We ran CCSD(T) with measured sublimation enthalpies on the reaction Ru(EtCp)2(g) + 4 HCHO(g) → Ru(s) + 7 C2H2(g) + 4 CO(g) + 6 H2(g) and found that its ΔH_298K for the reaction is 15.59 eV.
When the reaction Mo(N(CH3)2)4(g) + 2 Si2H6(g) → Mo(s) + 4 SiH3N(CH3)2(g) is calculated with ωB97M(2) with measured sublimation enthalpies (remark: the same calculation in ωB97M-V missed its lab check), the ΔH_298K for the reaction is -3.74 eV.